DFT results

- Sr4Te3 (R-3m): r2SCAN V/N 41.8 Å³ per atom
- KCoO₂(101̄4) (R3̄m), no spin: r2SCAN+U+rVV10 ionization potential (IP) 3.26 eV
- Sr2LaAlO5 (C2): r2SCAN0 magnetic moment 0.00 μB per atom
- Mg₃AsN (Pnma): r2SCAN enthalpy of formation -0.90 eV/atom
- AgInGeS₄ (I4̄): r2SCAN enthalpy of formation -0.51 eV/atom
- Ba₅SrMg₂Si₄O₁₆(310) (C2/m): r2SCAN E_surf 0.84 J m-2
- AcCo₂Si₂ (I4/mmm): r2SCAN (remark: the magnetic order is undecided) magnetic moment 0.00 μB per atom
- TaNbO₅ (Pnma): r2SCANh V/N 17.7 Å³ per atom
- Lu₃Bi₅O₁₂(211) (I4̄3m): r2SCAN (remark: may be polar) E_surf 0.91 J m-2
- WMoNi₂P₄ (P6̄m2): r2SCAN V/N 13.4 Å³ per atom
- As₂Se₂S(401) (C2/m): r2SCAN+rVV10 E_surf 0.21 J m-2
- ordered In₀.₅Al₀.₅P (Cm): r2SCAN enthalpy of formation -0.54 eV/atom
- TiWPb (P4/nmm): r2SCAN enthalpy of formation 0.04 eV/atom
- K₉BaO(CN₂)₄F(101̄) (P2): r2SCAN (remark: perhaps lowered by a distortion) E_surf 0.30 J m-2
- CuZnGaO₂(SO₄) (Cc), (130) face: r2SCAN (remark: may be polar) E_surf 0.50 J m-2
- RbNa₂Al₄Ti₆N₁₃ (P3̄m1): HSE06 computed smallest direct gap 1.25 eV
- Rh₅Ge₂Bi (Pbam): r2SCAN+rVV10 density 11.64 g/cc, energy relative to competing phases 163 meV/atom, cohesion energy 5.22 eV/atom, total DOS at the Fermi energy 0.41 per eV per atom
- Rb₆Mg₅Br₂Cl₁₄ (I4mm): r2SCAN+rVV10 magnetic moment 0.00 μB per atom
- Ba10Ga4O (I222): r2SCAN+rVV10 density 4.67 g/cc, energy relative to competing phases 107 meV/atom, cohesion energy 3.03 eV/atom, total DOS at the Fermi energy 0.55 per eV per atom
- Ba₃SrAg₈Si₄S₁₆ (F222): r2SCAN+rVV10 enthalpy of formation -1.06 eV/atom
- TlMg₃In₅Te₁₂ (I4̄): r2SCAN+rVV10 shear modulus G 14 GPa, Young's modulus 36 GPa
- AcAl2 (Fd-3m), (111) surface: r2SCAN E_surf 0.99 J m-2
- HfIrAs(100) (Pnma): r2SCAN E_surf 1.42 J m-2
- WReO6 (P6/mmm): r2SCAN density 6.59 g/cc, energy relative to competing phases 63 meV/atom, cohesion energy 6.05 eV/atom, total DOS at the Fermi energy 0.30 per eV per atom
- ordered CdTe₀.₅S₀.₅ (R3m): r2SCAN magnetic moment 0.00 μB per atom
- Ce₂ZnZr₅N₁₀(205̄) (Cm): r2SCAN (remark: may be polar) E_surf 1.63 J m-2
- ScHfTaO₆ (Pbcn): HSE06 computed band gap 5.71 eV
- BaB₄O₇ (Pmn2₁): r2SCAN magnetic moment 0.00 μB per atom
- LiSrGaN2 (P21/c): DD-RSH-CAM with spin-orbit coupling computed band gap 3.47 eV
- Na3Sr2GaAs2Te2 (Ibam): r2SCAN+rVV10 computed band gap 1.42 eV
- Sr2Pd2Pt (Immm): r2SCAN enthalpy of formation -0.72 eV/atom
- TbCuAuAs₂ (P3m1), V_Tb×, Tb-rich: r2SCAN E_f 4.84 eV